SnPtS2Se2 [P3m1], +2.4% uniaxial strain along [1-100], other dimensions held by HSE06@PBE -> calculated smallest direct gap 1.744 eV
B3 MgSe by PBE+U -> calculated smallest direct gap 2.541 eV [measured: band gap = 4.0 eV (zincblende)]
orthorhombic LiGaSSe [I2<sub>1</sub>2<sub>1</sub>2<sub>1</sub>] by hybrid DFT (HSE06) -> calculated smallest direct gap 3.443 eV
WS<sub>2</sub>, nanosheet, biaxial strain ε<sub>∥</sub> = +2% by GFN1-xTB (tight binding) -> calculated smallest direct gap 1.837 eV